DFT results

Compound	Symmetry	Functional	Remark	Formation energy per atom [eV atom⁻¹]
Na2GaF5	P4/mmm	r2SCAN	-	-2.87
In2Al5As4P3	R3m	PBEsol	-	-0.38
FeGaSn	No. 216	PBEsol	not the ground state; doubtful	0.07
SrLuAuSTe2	No. 63	BLYP	doubtful: it includes the strain energy of another functional's geometry	-1.22
Hf3RuZn2	No. 123	LAK	doubtful: the cell isn't fully relaxed	-0.43
Ag2CdGeTe4	No. 121	r2SCAN	-	-0.21
ScGaCO	No. 186	LDA	-	-1.53
LuBiO2S	P3m1	r2SCAN	-	-2.23
BaPdZn3	No. 107	vdW-DF	doubtful: it includes the strain energy of another functional's geometry	-0.47
InGa2AlSb4	No. 8	PBEsol	-	-0.10
WMnNiAl	F-43m	MACE-MPA-0 (machine-learned potential)	-	-0.15
NbMo3CN3	No. 156	PBEsol	-	-0.68
NaAg2Cl3	I4/mmm	LDA	-	-1.00
ordered Hf2In0.5Ga0.5	No. 12	optB88-vdW	-	-0.22
MoTaV2Ge2	No. 99	SG4	-	-0.34
Al4PN2Sb	Pm	HSE06	-	-0.66
Ni6Ge2Si	P-62m	r2SCAN	doubtful: it includes the strain energy of another functional's geometry	-0.37
In5GaAs4Sb2	No. 21	WC	doubtful: it includes the strain energy of another functional's geometry	-0.14
ordered Zn0.625Hg0.375S	No. 156	PET-OMat-S (machine-learned potential)	-	-0.52
MgZn5GeO8	No. 71	PBEsol	-	-1.65
TlCdRhCl6	No. 149	rMS-RPBEl	-	-0.80
Ta2GaC MAX phase	P63/mmc	PBEsol	-	-0.59
K2NaAgF6	No. 225	MS1	doubtful: a missing or small moment may come from starting with too little spin, or none	-2.10
ordered Ge0.5Si2.5C	No. 38	PET-OMAD-S (machine-learned potential)	-	0.27